Calculated properties

Crystal & Space group & System & Theory & Calculated band gap [eV] \\
\hline
MgSc$_{2}$GeN$_{4}$ & No. 121 & using the MgSc$_{2}$SiN$_{4}$ cell parameters & DFT-LDA & 2.8 \\